DFT results

surface-hydroxylated m-HfO2(001) (7.6 OH_br/nm²), N atom (in C8H24N4Ta; bonded to 2 C and Ta, and to Hf of the surface; one of 2 alike) of the adsorbed product of the step O-H* + Ta(NMe2)5 → O-Ta(NMe2)4* + HNMe2, adsorbed at an areal density of 0.95/nm²
functional: PBEsol ΔSCF on r2SCAN+rVV10 geometries
remark: not checked against measurements; the product may have lower forms
core-level N 1s binding-energy shift (relative to N bonded to 2 C and Ta in gaseous Ta(NMe2)5, a mean over 5 such atoms): -0.06 eV

wurtzite AlN (P63mc), Si_{Al}-Y_{Al} pair, charge -1, atom: N with 1 Si at 1.80 Å, 2 Al at 1.84 to 1.85 Å and 1 Y at 2.25 Å, 1.8 Å from the defect
functional: r2SCAN ΔSCF
remark: such values missed their lab check
core-level N 1s binding-energy shift (relative to the perfect crystal): -1.12 eV
initial-state part of the N 1s shift (relative to the perfect crystal): -0.82 eV
final-state (screening) part of the N 1s shift (relative to the perfect crystal): -0.30 eV

amorphous InGaZnO4 surface with OH at an areal density of 6.9 nm⁻², N atom (in C4H12HfN2; bonded to 2 C and Hf, and to Ga of the surface) of the adsorbed product of the step O-H* + O-Hf(NMe2)3* → (O)2Hf(NMe2)2* + HNMe2 (earlier: Hf(NMe2)4 binds at O-H and loses NMe2 as HNMe2), adsorbed at an areal density of 0.86/nm²
functional: r2SCAN ΔSCF on r2SCAN+rVV10 geometries
remark: not checked against measurements; one small patch, and a learned potential made the glass; the surface is metastable, as it has a lower form; the product may have lower forms
core-level N 1s binding-energy shift (relative to N bonded to 2 C and Hf in gaseous Hf(NMe2)4): 0.20 eV
initial-state part of the N 1s shift (relative to N bonded to 2 C and Hf in gaseous Hf(NMe2)4): 1.18 eV
final-state (screening) part of the N 1s shift (relative to N bonded to 2 C and Hf in gaseous Hf(NMe2)4): -0.98 eV

Si3N4 on the polar faces of GaN, N atom (bonded to 3 Si at 1.69 to 2.08 Å; 2.3 Å from the defect's centre; 3.1 Å into the amorphous Si3N4 from the interface at the N face (000-1) of GaN) at interstitial H (charge -1; 1.0 Å into the amorphous Si3N4 from the interface at the N face (000-1) of GaN) in a stack
functional: HSE06 ΔSCF
remark: atoms' shifts narrowly missed their lab check; one small model of the interface; includes this model's interface dipole
core-level N 1s binding-energy shift (relative to the mean line inside the GaN without the defect): -1.09 eV

fluorinated wurtzite ZnO(10-10) with 11.9 F per nm², N atom (bonded to 2 H and C, and to Zn of the surface; donating an H bond to F) of intact adsorbed aniline, adsorbed at an areal density of 0.75/nm²
functional: r2SCAN ΔSCF on r2SCAN+rVV10 geometries
remark: not checked against measurements; the surface is metastable, as it has a lower form; a bond of the surface opens
core-level N 1s binding-energy shift (relative to N bonded to 2 H and C in gaseous aniline): 1.84 eV
initial-state part of the N 1s shift (relative to N bonded to 2 H and C in gaseous aniline): 3.03 eV
final-state (screening) part of the N 1s shift (relative to N bonded to 2 H and C in gaseous aniline): -1.19 eV

TiN(111)/orthorhombic Hf0.5Zr0.5O2/TiN(111) stack, N atom (bonded to 3 Ti at 2.13 to 2.16 Å and 2 Zr at 2.17 to 2.28 Å; 2.9 Å from the defect's centre; 1.3 Å outside the electrode's outer plane that the polarization points towards) at F on O's site (1.1 Å outside the electrode's outer plane that the polarization points towards) in a stack
functional: r2SCAN ΔSCF
remark: atoms' shifts narrowly missed their lab check; one small model of the interface; includes a wider rearrangement of the stack; atoms move off their sites; the stack's own moments are left out
core-level N 1s binding-energy shift (relative to the same atom without the defect): -0.58 eV

bare (110) face of GaAs, N atom (bonded to 2 C and Ta; one of 4 alike) of intact adsorbed Ta(NMe2)5, adsorbed at an areal density of 0.74/nm²
functional: HSE06 ΔSCF on r2SCAN+rVV10 geometries
remark: not checked against measurements
core-level N 1s binding-energy shift (relative to N bonded to 2 C and Ta in gaseous Ta(NMe2)5, a mean over 5 such atoms): -0.09 eV

h-BN, Be_{B}-Si_{B} pair, at the measured lattice, charge 0, atom: N with 1 B at 1.40 Å, 1 Be at 1.56 Å and 1 Si at 1.62 Å, 1.6 Å from the defect
functional: r2SCAN ΔSCF
remark: such values missed their lab check
core-level N 1s binding-energy shift (relative to the perfect crystal): -1.39 eV
initial-state part of the N 1s shift (relative to the perfect crystal): -1.35 eV
final-state (screening) part of the N 1s shift (relative to the perfect crystal): -0.04 eV

GaN(0001) with an overlayer of Al2SiO5, N atom (bonded to 4 Ga at 1.90 to 2.00 Å; 2.3 Å from the defect's centre; 6.2 Å into the GaN from the interface at the N face (000-1) of GaN) at interstitial H (charge -1; 4.9 Å into the GaN from the interface at the N face (000-1) of GaN) in a stack
functional: PBEsol ΔSCF on HSE06 geometries
remark: atoms' shifts narrowly missed their lab check; one small model of the interface
core-level N 1s binding-energy shift (relative to the mean line inside the GaN without the defect): -0.53 eV
initial-state part of the N 1s shift (relative to the mean line inside the GaN without the defect): -0.49 eV
final-state (screening) part of the N 1s shift (relative to the mean line inside the GaN without the defect): -0.04 eV

Si3N4 on the polar faces of Al0.25Ga0.75N, N atom (bonded to 1 Si at 1.87 Å, 1 Al at 1.90 Å and 2 Ga at 1.96 to 1.98 Å; 0.0 Å from the defect's centre; 0.7 Å into the Al0.25Ga0.75N from the interface at the N face (000-1) of Al0.25Ga0.75N) at an N dangling bond (backed by two Ga and one Al) (charge -1; 0.7 Å into the Al0.25Ga0.75N from the interface at the N face (000-1) of Al0.25Ga0.75N) in a stack
functional: HSE06 ΔSCF
remark: atoms' shifts narrowly missed their lab check; one small model of the interface; the defect has rebonded away from its first site
core-level N 1s binding-energy shift (relative to the same atom without the defect): -0.86 eV

bare β-Si3N4(0001), N atom (bonded to 2 C and Sn; N-C 1.37 to 1.46 Å, N-Sn 2.10 Å) of intact adsorbed Sn(NMe2)4, coverage 0.67 per nm²
functional: r2SCAN ΔSCF on r2SCAN+rVV10 geometries
remark: not checked against measurements; the surface is metastable, as it has a lower form
core-level N 1s binding-energy shift (relative to N bonded to 2 C and Sn in gaseous Sn(NMe2)4): 1.20 eV
initial-state part of the N 1s shift (relative to N bonded to 2 C and Sn in gaseous Sn(NMe2)4): 2.51 eV
final-state (screening) part of the N 1s shift (relative to N bonded to 2 C and Sn in gaseous Sn(NMe2)4): -1.31 eV

Ru(0001), with a quarter layer of O in hcp hollows (2×2), N atom (bonded to 2 C and Mo, and to Ru of the surface; one of 2 alike) of intact adsorbed Mo(NtBu)2(NMe2)2, coverage 0.57 per nm²
functional: r2SCAN ΔSCF on r2SCAN+rVV10 geometries
remark: not checked against measurements
core-level N 1s binding-energy shift (relative to N bonded to 2 C and Mo in gaseous Mo(NtBu)2(NMe2)2, after adding the adsorbate-free surface's work function): 0.10 eV
initial-state part of the N 1s shift (relative to N bonded to 2 C and Mo in gaseous Mo(NtBu)2(NMe2)2, after adding the adsorbate-free surface's work function): 2.36 eV
final-state (screening) part of the N 1s shift (relative to N bonded to 2 C and Mo in gaseous Mo(NtBu)2(NMe2)2, after adding the adsorbate-free surface's work function): -2.26 eV

α-Al2O3 with a hydroxylated (0001) facet carrying terminal OH at 5.1 nm⁻² and bridged OH at 5.1 nm⁻², N atom (in C6H8N, which has no bond to the surface; bonded to 3 H and C; donating 3 H bonds to O) of reacted aniline (turned into C6H8N (with H from the slab, with no bond to the surface)), adsorbed at an areal density of 0.73/nm²
functional: r2SCAN ΔSCF on r2SCAN+rVV10 geometries
remark: not checked against measurements; other products may be lower
core-level N 1s binding-energy shift (relative to N bonded to 2 H and C in gaseous aniline): 1.57 eV
initial-state part of the N 1s shift (relative to N bonded to 2 H and C in gaseous aniline): 2.53 eV
final-state (screening) part of the N 1s shift (relative to N bonded to 2 H and C in gaseous aniline): -0.96 eV

F-covered α-cristobalite SiO2(101) (F coverage = 4.9 nm⁻²), N atom (bonded to 2 C and Si, and to Si of the surface) of intact adsorbed SiMe2(NMe2)2, adsorbed at an areal density of 0.61/nm²
functional: PBEsol ΔSCF on r2SCAN+rVV10 geometries
remark: not checked against measurements
core-level N 1s binding-energy shift (relative to N bonded to 2 C and Si in gaseous SiMe2(NMe2)2): 1.93 eV

hydroxylated anatase TiO2(001) at a terminal OH coverage of 4.7 nm⁻², N atom (in C6H18N3Zr; bonded to 2 C and Zr, and to Ti of the surface; one of 2 alike) of the adsorbed product of the step O-H* + Zr(NMe2)4 → O-Zr(NMe2)3* + HNMe2, adsorbed at an areal density of 0.78/nm²
functional: HSE06 ΔSCF on r2SCAN+rVV10 geometries
remark: not checked against measurements; the real surface's full reconstruction is left out; the product may have lower forms
core-level N 1s binding-energy shift (relative to N bonded to 2 C and Zr in gaseous Zr(NMe2)4): 0.72 eV

surface-hydroxylated m-ZrO2(-111) (4.5 OH_br/nm²), N atom (in C4H13N2Si; bonded to 2 C and Si, and to Zr of the surface) of the adsorbed product of the step O-H* + SiH(NMe2)3 → O-SiH(NMe2)2* + HNMe2, adsorbed at an areal density of 0.75/nm²
functional: r2SCAN ΔSCF on r2SCAN+rVV10 geometries
remark: not checked against measurements; the product may have lower forms
core-level N 1s binding-energy shift (relative to N bonded to 2 C and Si in gaseous SiH(NMe2)3): 0.03 eV
initial-state part of the N 1s shift (relative to N bonded to 2 C and Si in gaseous SiH(NMe2)3): 1.35 eV
final-state (screening) part of the N 1s shift (relative to N bonded to 2 C and Si in gaseous SiH(NMe2)3): -1.32 eV

SnO2(110) (rutile), hydroxylated, with 4.7 terminal OH/nm² and 4.7 bridging OH/nm², N atom (in H3N2; bonded to 2 H and N; accepting an H bond from O, donating an H bond to O) of the adsorbed product of the step OH* + N2H4 → NHNH2* + H2O, adsorbed at an areal density of 0.78/nm²
functional: HSE06 ΔSCF on r2SCAN+rVV10 geometries
remark: not checked against measurements; the product may have lower forms
core-level N 1s binding-energy shift (relative to N bonded to 2 H and N in gaseous N2H4): -0.22 eV

bare (111) face of Cu2O, N atom (in C8H21N2Si; bonded to H, C and Si; donating an H bond to O) of reacted SiH2(NHtBu)2 (split into C8H21N2Si (on Cu and O) and OH (with O from the slab, with no bond to the surface)), adsorbed at an areal density of 0.81/nm²
functional: HSE06 ΔSCF on r2SCAN+rVV10 geometries
remark: not checked against measurements; another termination may be more stable; the surface is metastable, as it has a lower form; includes a rearrangement of the slab; other products may be lower
core-level N 1s binding-energy shift (relative to N bonded to H, C and Si in gaseous SiH2(NHtBu)2): 0.10 eV

Si(100)-(2×1) with two F atoms per dimer, one at each end, N atom (in H8NSi3; bonded to 3 Si) of reacted trisilylamine (split into FH8NSi3 (with F from the slab, with no bond to the surface) and H (on Si)), adsorbed at an areal density of 0.85/nm²
functional: PBEsol ΔSCF on r2SCAN+rVV10 geometries
remark: not checked against measurements; other products may be lower
core-level N 1s binding-energy shift (relative to N bonded to 3 Si in gaseous SiH3(NSi2H6)): -0.23 eV

gaseous N,N'-dimethylacetamidine (HMe-amd), N atom (bonded to H and 2 C), one molecule in free space
functional: all-electron r2SCAN ΔSCF on r2SCAN+rVV10 geometries
core-level N 1s binding-energy shift (relative to N bonded to 3 H in gaseous NH3): -0.37 eV

Ge(100)-(2×1) with every dimer capped by one OH and one H, the OH groups aligned on one side of the row, N atom (in C9H17N2Zr; bonded to 2 C and Zr; accepting an H bond from O; one of 2 alike) of the adsorbed product of the step O-H* + ZrCp(NMe2)3 → O-Zr(C5H5)(NMe2)2* + HNMe2, adsorbed at an areal density of 0.78/nm²
functional: PBEsol ΔSCF on r2SCAN+rVV10 geometries
remark: not checked against measurements; the product may have lower forms
core-level N 1s binding-energy shift (relative to N bonded to 2 C and Zr in gaseous ZrCp(NMe2)3, a mean over 3 such atoms): -0.48 eV

Si3N4 capped with SiO2, N atom (bonded to 1 H at 1.01 Å, 1 P at 1.70 Å and 1 Si at 1.73 Å; bonded to the added P; 0.5 Å into the amorphous Si3N4 from the interface) at a Si dangling bond (backed by three N) with P in place of the Si (charge 0; 2.1 Å into the amorphous Si3N4 from the interface) in a stack
functional: PBEsol ΔSCF on HSE06 geometries
remark: atoms' shifts narrowly missed their lab check; one small model of the interface
core-level N 1s binding-energy shift (relative to the same atom without the defect): 0.22 eV
initial-state part of the N 1s shift (relative to the same atom without the defect): 0.43 eV
final-state (screening) part of the N 1s shift (relative to the same atom without the defect): -0.21 eV

zinc-blende GaP (F-43m), N on P's site next to a vacancy of P, charge -1, atom: N with 4 Ga at 2.02 to 2.08 Å, part of the defect
functional: HSE06 ΔSCF on r2SCAN geometries
remark: such values missed their lab check; one k-point can split like atoms by about 0.3 eV
core-level N 1s binding-energy shift (relative to N on P's site at charge 0): -0.53 eV

alpha-GaN, Zn_{Ga}-F_{i} pair, charge 0, atom: N with 1 F at 1.53 Å and 3 Ga at 1.94 to 2.00 Å, 1.5 Å from the defect
functional: PBEsol ΔSCF on r2SCAN geometries
remark: such values missed their lab check; less sure, as charge may have moved towards the hole
core-level N 1s binding-energy shift (relative to the perfect crystal): 1.61 eV